DFT results

MACE-MPA-0 (machine-learned potential) predicts that B19 VPt (Pmma) (+0.8% uniaxial strain along [010]) has an energy relative to the unstrained structure of 0.993 meV atom⁻¹ and a uniaxial stress (tension positive) of 2.731 GPa.
SOGGA predicts that Pb2SeTe (P4/nmm) (+2.4% biaxial strain in the (001) plane, other dimensions held) (remark: doubtful) has an energy relative to the unstrained structure of 14.41 meV atom⁻¹.
GFN1-xTB (tight binding) gives zinc-blende InP (F-43m) (+5.4% shear strain between [001] and [110]) an energy relative to the unstrained structure of 8.178 meV atom⁻¹ and a shear component of the stress tensor of 1.828 GPa.
vdW-DF3-opt1 gives L12 Pt3In (+3.6% uniaxial strain along [001]) (remark: doubtful) an energy relative to the unstrained structure of 9.975 meV atom⁻¹.